{"formula": "Hf2SSe2Te", "sg": "P3m1, #156", "case": "neutral Te self-interstitial, simulation box of 24 atoms", "xc": "rev-vdW-DF2", "remark": "doubtful", "density of electronic states g(E) within roughly 0.4 eV on either side of the Fermi level [states/eV per atom]": 0.136}
{"formula": "Ag6ZnIn", "sg": "P4/mmm, #123", "case": "neutral Zn monovacancy, simulation box of 32 atoms", "xc": "DFT (PBEsol)", "density of electronic states g(E) within roughly 0.4 eV on either side of the Fermi level [states/eV per atom]": 0.305}
{"formula": "AuBe5-type ZrNi5", "sg": "F-43m", "xc": "DFT (PBEsol)", "remark": "doubtful", "density of electronic states g(E) within roughly 0.4 eV on either side of the Fermi level [states/eV per atom]": 1.102, "spin polarization near E_F [%]": -10.47}
{"formula": "ZrTiSi4", "sg": "Amm2", "case": "Ge substituting for Si (site 4 of 4), 1 in 20", "xc": "DFT (PBEsol)", "density of electronic states g(E) within roughly 0.4 eV on either side of the Fermi level [states/eV per atom]": 0.290}